At the GGA-PBE level, NaNbS2 (P63/mmc) (-3.6% biaxial strain in the (10-10) plane) shows a lowest q = 0 optical phonon frequency ν_opt (minus sign if imaginary) of 60.64 cm⁻¹.

At the MACE-MPA-0 (machine-learned potential) level, Ag₂Co₃Fe₃Ga₂ (No. 99) shows a lowest q = 0 optical phonon frequency ν_opt (minus sign if imaginary) of 45.34 cm⁻¹.

At the r²SCAN level, fluorite-type PtSn₂ (No. 225) (in the PtIn₂ lattice) shows a lowest q = 0 optical phonon frequency ν_opt (minus sign if imaginary) of 140.5 cm⁻¹.

According to MACE-MPA-0 (machine-learned potential), TiZr2Se6 (Immm) has a lowest q = 0 optical phonon frequency ν_opt (minus sign if imaginary) of 37.91 cm⁻¹.

At the MACE-MPA-0+D3(BJ) (machine-learned potential) level, AuCl₆Cs₂Na (No. 139) shows a lowest q = 0 optical phonon frequency ν_opt (minus sign if imaginary) of -32.17 cm⁻¹.

According to revTPSS, B2 AlRu (No. 221) ((001) biaxial strain, ε = -2.4%) has a lowest q = 0 optical phonon frequency ν_opt (minus sign if imaginary) of 338.4 cm⁻¹.

At the MACE-MPA-0 (machine-learned potential) level, CNNbRu (No. 156) shows a lowest q = 0 optical phonon frequency ν_opt (minus sign if imaginary) of 51.56 cm⁻¹.

According to GGA-PBE, wurtzite InSb (P63mc) (+0.5% biaxial strain in the (11-20) plane) has a lowest q = 0 optical phonon frequency ν_opt (minus sign if imaginary) of 30.04 cm⁻¹.

At the GGA-PBE level, AgCuSn₂ (No. 164) shows a lowest q = 0 optical phonon frequency ν_opt (minus sign if imaginary) of 89.46 cm⁻¹.

According to PET-OMAD-S (machine-learned potential), ordered AuCl₀.₅Br₀.₅ (No. 123) has a lowest q = 0 optical phonon frequency ν_opt (minus sign if imaginary) of -105.2 cm⁻¹.

According to WC, AlO₄Ta (No. 65) (sheared by +1.8% between the [100] and [001] axes) has a lowest q = 0 optical phonon frequency ν_opt (minus sign if imaginary) of 101.5 cm⁻¹.

According to r²SCAN, CuAlTi2O6 (R3) (+1.2% biaxial strain in the (0001) plane) has a lowest q = 0 optical phonon frequency ν_opt (minus sign if imaginary) of 80.13 cm⁻¹.